DFT results

Calculations on the CaZrO<sub>3</sub>/NaSbO<sub>3</sub> heterojunction grown on SrTiO<sub>3</sub>(001) with a dielectric-dependent hybrid+SOC (remark: this method failed a lab check: barrier for electrons) yield a conduction band offset ΔE<sub>c</sub> (positive if lower in CaZrO<sub>3</sub>) of -3.40 eV.